DFT results

crystal  system  functional  remark  result
the reaction TiI* → Ti* + I* on Al-terminated γ-TiAl(110) precovered with 17.5 Al per nm²  1.37 nm² cell  RPBE//rev-vdW-DF2  -  activation barrier relative to the adsorbed reactant 1.05 eV; reverse activation energy relative to the separately adsorbed products 0.28 eV; transition-state destabilization relative to the clean surface, both energies referenced to the gas (positive = less stable) 0.31 eV
the reaction Si2Cl6* → SiCl2SiCl3* + Cl* on Ni/Si-terminated NiSi(111) precovered with 2.6 PF3 per nm²  1.16 nm² cell  RPBE//rev-vdW-DF2  the saddle is mainly another motion than the bond's breaking; the reactant is unbound in this method, so this means little  activation barrier relative to the adsorbed reactant 1.44 eV
reaction Ru(chd)(CO)3* → Ru(chd)(CO)2* + CO* on Ru(10-15)  chd: 1,3-cyclohexadiene  optB88-vdW//rev-vdW-DF2  the same calculation in rev-vdW-DF2 missed its lab check; the barrier may be far too high, as the path may not begin at the reactant's lowest pose; it probably has a faster way to split  activation barrier relative to the adsorbed reactant 0.56 eV
Rh(CH₂CHCH₂)(CO)₂* → Rh(CH₂CHCH₂)(CO)* + CO* over RhAl(110) terminated by Al and Rh, CH₃ precoverage 5.9 nm⁻²  simulation cell of 1.01 nm² in the surface plane  rev-vdW-DF2  this method missed its lab check on clean surfaces' barriers; the saddle has no imaginary mode on a rigid slab  activation barrier relative to the adsorbed reactant 0.36 eV; TS energy vs. gas-phase reactant -1.81 eV; transition-state destabilization relative to the clean surface, both energies referenced to the gas (positive = less stable) 0.87 eV